{"compound": "BeZn3S3Se(11-20)", "space_group": "P3m1", "system": "slab thickness = 5.6 Å", "method": "DFT-PBEsol", "surface formation energy [J m⁻²]": 0.4}
{"compound": "marcasite-type RuAs2", "space_group": "Pnnm", "system": "(100) surface, 10.9 Å film", "method": "PET-MAD-S 1.6 (machine-learned potential)", "surface formation energy [J m⁻²]": 2.1}
{"compound": "LiAg2Ga(110)", "space_group": "Fm-3m", "system": "slab thickness = 4.5 Å", "method": "DFT-PBE", "surface formation energy [J m⁻²]": 0.7}
{"compound": "face-centered cubic Au(111)", "system": "slab thickness = 4.7 Å", "method": "PBE+D3", "remark": "doubtful: it includes the strain energy of another functional's geometry", "surface formation energy [J m⁻²]": 1.4, "measured": "Au (Fm-3m): mean surface energy = 1.41 J/m² (near melting point)"}